{"formula": "orthorhombic Y2ScZrSb2 (yttrium scandium zirconium antimonide)", "sg": "Immm", "xc": "r2SCAN+rVV10", "4d-projected local density of states at the Fermi level per eV per yttrium atom": 1.21, "3d-projected local density of states at the Fermi level per eV per scandium atom": 0.96, "4d-projected local density of states at the Fermi level per eV per zirconium atom": 0.68, "5s-projected local density of states at the Fermi level per eV per antimony atom": 0.006, "5p-projected local density of states at the Fermi level per eV per antimony atom": 0.060}